Computed values

With PBEsol (partly with r²SCAN force constants) + T-matrix and Boltzmann transport, we obtain for Sn_P in zinc blende aluminum monophosphide [F-43m] (charge -1, no free-carrier scattering, 1e20 defects/cm³, 300 K, relaxation-time approximation) (remark: the same calculation in r2SCAN missed its lab check on dopants that give free carriers; the defect's scattering is probably a little low) a cut-off frequency below which phonon modes account for 50% of the lattice heat conduction of 3.1 THz and a phonon MFP at 50% thermal conductivity accumulation of 94 nm.

Calculations on H_O in rutile tin(IV) oxide [P4_2/mnm] (charge +1, no free-carrier scattering, 1e20 defects/cm³, 300 K, relaxation-time approximation) with r²SCAN + T-matrix and Boltzmann transport (remark: this method missed its lab check on dopants that give free carriers; the defect's scattering is probably a little low; rough, as a distortion around the defect is nearly unstable) yield a cut-off frequency below which phonon modes account for 50% of the lattice heat conduction of 3.3 THz and a phonon MFP at 50% thermal conductivity accumulation of 38 nm.